DFT results

## low quartz (SiO2), oxygen divacancy, overall spin moment 1 μB when the defect charge is +1, 0 μB when it is 0, metastable arrangement when it is 0
r²SCAN results
remark: one charge is never the lowest (negative U); such energies were too low in their lab check
photon energy of vertical emission on electron capture at charge +1, if radiative: 0.98 eV
vertical absorption energy for exciting an electron from the defect at charge 0 to the conduction band: 3.51 eV
vertical emission energy for radiative hole capture at charge state 0: 3.10 eV
vertical photoionization energy for hole emission from charge state +1: 5.63 eV

## amorphous indium gallium zinc oxide with an atomic ratio of In:Ga:Zn = 4:2:3, O atom (bonded to 1 In and 3 Zn; 3.17 Å from the defect) at an O vacancy (charge 0; the missing O was bonded to 1 In, 1 Ga and 1 Zn; nearest metals Ga at 1.7 Å, Zn at 1.9 Å, In at 2.4 Å, Zn at 3.0 Å and Zn at 3.5 Å)
r²SCAN results
remark: not checked against measurements; a learned potential made the glass; with the core hole its sign may differ
initial-state chemical shift of the O 1s binding energy from its mean in the defect-free film: -0.28 eV
initial-state contribution to the O 1s binding energy shift, referenced to the same atom with no defect present: 0.00 eV

## sp²-hybridized amorphous BN, reaction B-N + H2S → B-SH + H-N of one molecule with one B-N bond, attack on the B of an BN3 unit at one 1.41 Å bond chosen for a low saddle point, leaving N shared by 3 B at 112° and 123° to that bond
PBE0-D3(BJ) on r2SCAN+rVV10 geometries results
remark: not checked against measurements; the glass is a bond-switching model
pre-reactive complex energy relative to the separated reactants (free molecule and empty glass): -0.50 eV

## a Ge dangling bond (backed by three Si) near the interface of SiO2 on relaxed Si0.75Ge0.25(001), 0.5 Å into the Si0.75Ge0.25 from interface 2, total charge 0, reaction: Ge-H → bare Ge + H in a nearby bond
HSE06 + transition-state theory with a kT/h prefactor results
remark: one path at one site in one model; more than one step, with one saddle converged; this method missed its lab check
log10 of the ZPE-corrected forward rate constant in s⁻¹ at 125 °C: -15.7
log10 of the ZPE-corrected forward rate constant in s⁻¹ at 400 °C: -3.8